Computed values

* PtAs2 (C2/m, No. 12): DFT (PBEsol) calculated band gap 0.00 eV [experimental value: PtAs2 (Pa-3): band gap 0.55 eV]
* Ta2SeS4 (C2/m, No. 12): vdW-DF-cx volume 19.8 Å³ per atom
* HfSnSe4 (P2/m), sheet, 1 layer: MACE-MPA-0 (machine-learned potential) (remark: doubtful: it includes the strain energy of another functional's geometry) formation energy -0.81 eV per atom
* Na2Mg2SbAs (Pmma), Te substituting for Sb, 1 in 4: r2SCAN meta-GGA (remark: doubtful: the moment doesn't fit the electron count, so bands are partly filled on this k-mesh) net spin moment of the cell 0.570 μB, largest spin moment on one atom 0.011 μB
* Ti4CoAlN2 (11-20) surface (P-6m2, No. 187), 5.9 Å thick film: DFT (PBEsol) surface energy 2.33 J/m²
* ScBiSb2Te6, neutral Te-site vacancy (site 4 of 6) in a sheet, 20-atom host supercell: DFT (PBEsol) (remark: doubtful) ionization potential 4.76 eV
* Zn5STe4 (R3m, No. 160), Ga dopant on a Zn site (site 2 of 5), 1 of 20 replaced: BLYP+D3 (remark: doubtful: it includes the strain energy of another functional's geometry) substitution energy 0.29 eV
* B2S2Te, neutral S vacancy in a sheet, 35-atom cell, from the pure elements: DFT (PBE) formation energy 3.72 eV
* LuSc2N3 (C2/m), Sn substituting for Lu, 1 in 5: DFT (PBE) calculated gap between filled and empty levels 0.000 eV
* ZrTa2C3 (P21/m, No. 11): DFT (PBEsol) lattice constant a 5.531 Å, lattice constant b 3.185 Å, lattice constant c 7.803 Å, density 11.82 g/cm³, mean distance to the nearest neighbour 2.233 Å, β of the conventional cell 90.12 °
* pyrite-type SnO2 (001) surface, 10.3 Å thick film: DFT (PBE) electron affinity 6.82 eV [experimental value: SnO2 (P42/mnm): electron affinity 4.8 eV]
* TiO2 (010) surface (Pnma, No. 62), 5.6 Å thick film: MACE-MPA-0 (machine-learned potential) (remark: doubtful) surface energy 0.24 J/m² [experimental value: TiO2 (rutile, P42/mnm): mean surface energy 2.2 J/m² (calorimetry)]
* MnS (Cmc21, No. 36), neutral S-site vacancy, 32-atom host supercell: DFT (PBE) mean outward shift of the defect site's first shell of neighbours -0.405 Å, largest shift of a host atom 0.445 Å
* YAlO3, (11-20)-oriented slab, slab thickness of about 11 Å, indexed in the ordered cell, O atoms nearest the surface replaced with S: HSE06@PBE calculated smallest direct gap 4.596 eV
* sillimanite (Al2SiO5) (Pnma, No. 62), Sn dopant on an Al site (4-fold site), 1 of 8 replaced: DFT (PBEsol) net spin moment of the cell 1 μB, largest spin moment on one atom 0.304 μB
* YSc2N3 (C2/m, No. 12): PBE0 calculated smallest direct gap 2.400 eV
* spinel Ni3S4, neutral Ni-site vacancy (6-fold site), 28-atom host supercell: r2SCAN meta-GGA density of states within about 0.4 eV of the Fermi level 0.570 states/eV per atom
* BGaAlP3 (010) surface (Imm2, No. 44), 3.6 Å thick film: DFT (PBEsol) electron affinity 4.00 eV
* TaW (Pm-3m): DFT (PBE) density of states within about 0.2 eV of the Fermi level 0.728 states/eV per atom, mean Fermi velocity 6.786 10⁵ m/s
* β-Mg2Si, neutral O interstitial, 24-atom host supercell: r2SCAN meta-GGA largest shift of a host atom 0.345 Å
* GaS, neutral Ga-site vacancy in a sheet, 36-atom host supercell: DFT (PBE) net spin moment of the cell 0.999 μB, largest spin moment on one atom 0.288 μB
* TiSi (Cmmm, No. 65), neutral antisite Si on the Ti sublattice, 32-atom supercell, Si-rich conditions: r2SCAN meta-GGA formation energy 0.49 eV
* Co4HfZrSi2Ge2 (Amm2, No. 38): r2SCAN meta-GGA density of states within about 0.4 eV of the Fermi level 0.534 states/eV per atom
* W2S3Se (Cm, No. 8), isolated sheet, 3L: PET-OMAD-S+D3(BJ) (machine-learned potential) cleavage energy 0.95 J/m²
* NiSi, (100)-oriented slab, ≈10 Å thick, Si → Ge substitution at the outermost Si sites: DFT (PBE) work function 4.65 eV
* Cs3Rb3Au2Ge8 (Pmm2, No. 25): DFT (PBEsol) formation energy -0.27 eV per atom
* TiW2 (001) surface (Fmmm, No. 69), 20.0 Å thick film: DFT-LDA (remark: doubtful: it includes the strain energy of another functional's geometry) surface energy 3.32 J/m²
* ScInAl2O6 (Cm, No. 8): DFT (PBEsol) calculated band gap 3.35 eV
* Sn2SeTe (R-3m, No. 166): DFT (PBE) (remark: doubtful: it includes the strain energy of another functional's geometry) formation energy -0.34 eV per atom
* Cu2Sb-type MnAlGe (100) surface (P4/nmm, No. 129), 9.6 Å thick film: DFT-LDA work function 4.59 eV
* WMo3 (110) surface (P4/mmm, No. 123), 6.7 Å thick film: DFT (PBE) surface energy 3.01 J/m²
* α-SnS: DFT-LDA (remark: doubtful: it includes the strain energy of another functional's geometry) formation energy -0.55 eV per atom [experimental value: formation enthalpy -101 kJ/mol (orthorhombic)]